{"compound": "a-InGaZnO₄ obtained at a quenching rate of 270 K ps⁻¹", "system": "O atom (bonded to 3 In and 1 Zn; 2.72 Å from the defect) at an O vacancy holding one H (charge +1; as H on metal; the missing O was bonded to 2 In and 2 Zn; nearest metals Zn at 2.0 Å, Zn at 2.0 Å, In at 2.1 Å, Zn at 3.2 Å and Ga at 3.3 Å)", "method": "DFT (r2SCAN)", "remark": "such values missed their lab check; a learned potential made the glass; includes a lasting rearrangement of the glass", "¹⁷O quadrupolar coupling constant C_Q [MHz]": -3.18, "ηQ": 0.86}